DFT results

crystal & symmetry & theory & remark & net moment [μB per atom] & observed \\
\hline
orthorhombic C$_2$Cr$_2$V & Cmcm & DFT-PBE & - & 0.00 & - \\
monoclinic AgS$_2$Sb & C2/c & DFT-HSE06 & - & 0.00 & - \\
YMnO3 & P21/c & r²SCAN+U+rVV10 & - & 0.00 & YMnO3 (hexagonal, P63cm): saturation moment per atom 0.04 μB (in a saturating field, average per Mn over oxygen-deficient strained film on Al2O3 with coexisting ferromagnetic and antiferromagnetic regions, SQUID magnetometry) \\
ThP2O7 & P21/m & r²SCAN+rVV10 & - & 0.00 & - \\
Zr6FeSb & Fm-3m & DFT-PBE & - & 0.00 & - \\
Ba2CdWO6 & I4/m & DFT-r2SCAN & - & 0.00 & - \\
rhombohedral Ag$_5$Ga$_3$Mg & R$\bar{3}$c & DFT-PBE & - & 0.00 & - \\
rhombohedral Br$_3$RbSr & R$\bar{3}$c & DFT-r2SCAN & - & 0.00 & - \\
rhombohedral Cs$_2$O$_9$Ru$_2$ & R$\bar{3}$m & DFT-r2SCAN & - & 0.00 & - \\
tetragonal Ba(OH)Cl·2H$_2$O & P4/nmm & DFT-PBEsol & - & 0.00 & - \\
trigonal K$_6$S$_5$ & P31m & HSEsol & - & 0.00 & - \\
hexagonal LaPtTe & P6$_3$/mmc & r²SCAN+rVV10 & - & 0.00 & - \\
monoclinic Li$_3$Mo$_4$O$_{11}$V$_2$ & C2/m & r²SCAN+U+rVV10 & - & 0.00 & - \\
Er3Ni2Al2Si2 & Amm2 & DFT-r2SCAN & 4f moments left out & 0.00 & - \\
monoclinic Ga$_2$Se$_4$Sr & Cc & r²SCAN+D3 & - & 0.00 & - \\
orthorhombic F$_3$LiMg & Pnma & DFT-PBEsol & - & 0.00 & - \\
rhombohedral Fe$_2$O$_{11}$Sr$_2$W$_2$ & R32 & r²SCAN+U & - & 0.00 & - \\
cubic Co$_3$Mn$_8$Pt$_5$ & Pm$\bar{3}$m & DFT-r2SCAN & - & 2.32 & - \\
Tl2PdBr5Cl & I4mm & r²SCAN+rVV10 & - & 0.00 & - \\
monoclinic K$_3$MnN$_3$ & C2/m & DFT-r2SCAN & - & 0.00 & - \\
orthorhombic Cu$_3$O$_4$ & Pnnm & DFT-r2SCAN & - & 0.14 & - \\
tetragonal Bi$_2$LaLiRb$_2$ & P$\bar{4}$m2 & DFT-r2SCAN & - & 0.00 & - \\
1T-PtS$_2$ & - & r²SCAN+rVV10 & - & 0.00 & - \\
V2NiAl7 & I4/mmm & DFT-r2SCAN & - & 0.00 & - \\